Computed values

compound & case & method & remark & ground-state IAO charge of Si [e] \\
\hline
SiO2 (nitrided) on SiC (4H polytype, polar planes) & Si atom (bonded to 2 O at 1.58 to 1.59 Å and 1 C at 1.83 Å; 2.0 Å from the defect's centre; 1.0 Å into the amorphous SiO2 from the interface at the C face (000-1) of 4H-SiC) at an O vacancy (charge +2; 2.3 Å into the amorphous SiO2 from the interface at the C face (000-1) of 4H-SiC) in a stack & HSE06 & one small model of the interface & 1.64 \\